DFT results

Task: estimate the SevenNet-l3i5 (machine-learned potential) result for Ni4HfMg (#216) (remark: without LO-TO splitting).
Answer: top zone-centre optical mode 326 cm-1

Q: What does PET-OMat-S (machine-learned potential) give for Ca2PdIr3Ge2P2 (C2)?
A: The volume is 17.5 Å3/atom.

Q: What does GW (G0W0 from r²SCAN) give for AuYSrS3 (#11)?
A: The computed band gap Eg is 1.01 eV.

Q: What does B3LYP give for Kr (Fm-3m)?
A: The computed smallest direct gap is 8.814 eV.
Experiment gives Kr (solid, Fm-3m) a band gap of 11.7 eV.

Q: What does LDA give for C26H26Br2N2S3 (#2) (remark: doubtful)?
A: The hole effective mass (harmonic mean over directions) is 8.422 m_e.

Q: What does PBEsol give for Ti3NbC2N2 (R-3m) (on the lattice of Zr3NbC2N2)?
A: The electronic density of states near the Fermi level (within about 0.2 eV) is 0.471 states/eV per atom.

Task: estimate the r²SCAN+rVV10 result for SnPtS3Te (P3m1) (-1.6% uniaxial strain along [11-20]).
Answer: electronic density of states near the Fermi level (within about 0.2 eV) 0.245 states/eV per atom, energy difference ΔE with respect to the unstrained lattice 1.783 meV atom⁻¹ and uniaxial stress σ (positive in tension) -1.527 GPa

Q: What does r2SCAN give for Li10Zn4O9 (P42/nmc) (+1.5% biaxial strain in the (001) plane, other dimensions held)?
A: The me* is 0.51 m_e.